First-principles data

With r²SCAN, we obtain for C15 TiCr₂ (remark: not checked against measurements) an open Fermi surface sheets as a percentage of total Fermi surface area of 64 % and a S_h,closed/S_FS (area ratio, closed hole pockets to total Fermi surface) of 35 %.
With ωB97X-D3(BJ), we obtain for an intermediate formed when HfF₄ undergoes gas-phase ligand exchange with AlH(CH₃)₂ to yield HfHF₃ and Al(CH₃)₂F (2S+1 = 1, both reactant-side and product-side bonds present) an entropy with respect to the infinitely separated reactants (298 K, 1 bar) of -161.4 J/(mol K), a d(Hf–Al) of the additional bond between the reactants of 3.02 angstrom, a Mayer bond order (MBO) of the additional Hf–Al bond linking the reactants of 0.17 and a sum of Hirshfeld charges on the atoms of the first reactant of -0.05 e.
With ωB97M-V/SMD//B3LYP-D4 with no outer waters, we obtain for [TaO(C₆H₄O₂)(OH)₂(H₂O)]- in aqueous media (distorted octahedral, singlet, ligand bound by 2 phenolic O; ligand, in any protonation state: catecholate) an IAO charge on Ta of 1.87 e, an intrinsic atomic orbital charge on the catecholate ligand of -1.21 e, an IAO charge on the oxo ligand of -0.85 e, a net charge of the inner-sphere water molecule in the intrinsic atomic orbital basis of 0.11 e, an average IAO charge per hydroxide ligand of -0.47 e and an IAO charge on the most positive H of 0.427 e.
Calculations on gaseous PH(tBu) (name: (tert-butyl)hydridophosphorus) with r²SCAN-D4//ωB97X-D3(BJ) (remark: not checked against measurements) yield an ionisation energy (vertical) of 8.70 eV, an adiabatic ionisation energy to the rearranged cation of 6.61 eV, a vertical electron affinity of 0.88 eV, an adiabatic EA of 0.98 eV and a vertical detachment energy of the anion of 0.99 eV.